{"formula": "Zr2NbMoC4", "sg": "C2/m", "case": "(010) surface, 4.8 Å film", "xc": "DFT-PBE", "density of electronic states g(E) within roughly 0.2 eV on either side of the Fermi level [states/eV per atom]": 0.506}
{"formula": "Hf3O8", "sg": "Cmmm", "case": "(010) surface, 5.6 Å film", "xc": "DFT-PBE", "density of electronic states g(E) within roughly 0.2 eV on either side of the Fermi level [states/eV per atom]": 1.079}
{"formula": "CuZn(10-10) surface", "sg": "R-3m, no. 166", "case": "thickness t = 5.3 Å", "xc": "DFT-PBE", "remark": "doubtful", "density of electronic states g(E) within roughly 0.2 eV on either side of the Fermi level [states/eV per atom]": 0.345}
{"formula": "C54 TiSi2", "sg": "Fddd", "case": "(001) surface, 4.3 Å film", "xc": "DFT (LDA)", "density of electronic states g(E) within roughly 0.2 eV on either side of the Fermi level [states/eV per atom]": 0.810}
{"formula": "PdNb2S6", "sg": "C2/m", "case": "sheet, 1 layer", "xc": "DFT (LDA)", "density of electronic states g(E) within roughly 0.2 eV on either side of the Fermi level [states/eV per atom]": 0.157}
{"formula": "AgAl", "sg": "R-3m, no. 166", "xc": "DFT-PBEsol", "density of electronic states g(E) within roughly 0.2 eV on either side of the Fermi level [states/eV per atom]": 0.346}
{"formula": "Cu3Bi2", "sg": "P-3m1, no. 164", "xc": "WC", "remark": "doubtful", "density of electronic states g(E) within roughly 0.2 eV on either side of the Fermi level [states/eV per atom]": 0.391}
{"formula": "alpha-Ti(0001) surface", "sg": "P63/mmc, no. 194", "case": "thickness t = 11.6 Å", "xc": "LDA (VWN)", "density of electronic states g(E) within roughly 0.2 eV on either side of the Fermi level [states/eV per atom]": 1.521}
{"formula": "Pd", "case": "(10-10) slab, film thickness ~9 Å", "xc": "DFT-PBEsol", "density of electronic states g(E) within roughly 0.2 eV on either side of the Fermi level [states/eV per atom]": 1.674}
{"formula": "AgAl3", "case": "(010) slab, thickness ≈ 12 Å, indexed as {110} in the underlying cubic cell, Ni substituted for the outermost Ag", "xc": "DFT-PBE", "remark": "doubtful", "density of electronic states g(E) within roughly 0.2 eV on either side of the Fermi level [states/eV per atom]": 0.464}
{"formula": "W2Mo5", "case": "(001) film, about 10 Å thick ({411} on the underlying cubic axes), with Ta for the outermost Mo", "xc": "DFT (r2SCAN)", "density of electronic states g(E) within roughly 0.2 eV on either side of the Fermi level [states/eV per atom]": 0.770}
{"formula": "Ti2CN(010) surface", "sg": "Pmmn, no. 59", "case": "thickness t = 4.2 Å", "xc": "DFT (r2SCAN)", "density of electronic states g(E) within roughly 0.2 eV on either side of the Fermi level [states/eV per atom]": 0.382}